Computed values

Compound	System	Method	Remark	Result
surface reaction RhH(PF3)4_ads → Rh(PF3)4_ads + H_ads on Rh(111) with 7.6 × 10¹⁴ cm⁻² of preadsorbed H	supercell area of 1.57 nm²	harmonic transition-state theory on RPBE//rev-vdW-DF2	may be too fast, as any rise to the separated fragments isn't counted; the reactant is unbound in this method, so this means little	log10 of the forward rate constant in s⁻¹ (200 °C) 10.8; log10 of the forward rate constant in s⁻¹ (300 °C) 11.2; log10 of the forward rate constant in s⁻¹ (400 °C) 11.5
non-crystalline In–Ga–Zn oxide with [In]:[Ga]:[Zn] = 5:1:6	O atom (bonded to 4 Zn; 2.83 Å from the defect) at interstitial H (charge -1; as a hydroxyl; nearest metals Zn at 2.3 Å, Zn at 2.4 Å, Zn at 2.5 Å, In at 2.5 Å and Zn at 2.8 Å)	LAK on r2SCAN geometries	such values missed their lab check; a learned potential made the glass; it may ionize in a larger cell; metals trap two of the electrons, and in HSE06 such forms are almost never as stable as charge +1; the sign means little, as η is near 1	quadrupole coupling C_Q of ¹⁷O -1.80 MHz
bare Ni(111) surface	ordered monolayer of the carboxylic acid C7HF5O2 (R-COOH → RCOO* + ½ H2, R = pentafluorophenyl)	rev-vdW-DF2	this kind of calculation missed its lab check	packing density with the lowest energy per molecule (out of 2.75, 3.21 and 3.85) 3.85 molecules/nm²
1 ML H(fcc)/Ru(0001)	Si atom (bonded to 2 F and H, and to 3 Ru of the surface) of intact adsorbed SiF2, surface coverage 0.99 nm⁻²	r2SCAN ΔSCF on r2SCAN+rVV10 geometries	its lab check passed, but had no case like this; a bond of the surface opens	core-level Si 2p3/2 binding energy (from the Fermi level, calibrated to one measured line) 101.19 eV